r2SCAN+rVV10 predicts that RuAl(110) + 8.0 Br/nm² (adsorbed on the bare surface) (A = 1.00 nm² per surface cell) (remark: from a provisional projection; r2SCAN+rVV10's magnetism here may be an artefact) has a mean Br-Ru ICOHP (added Br bonded to 1 Al and 2 Ru) of -1.46 eV, a mean Br-Ru bond order ICOBI (added Br bonded to 1 Al and 2 Ru) of 0.27, a mean Br-Al ICOHP (added Br bonded to 1 Al and 2 Ru) of -4.02 eV and a mean Br-Al bond order ICOBI (added Br bonded to 1 Al and 2 Ru) of 0.51.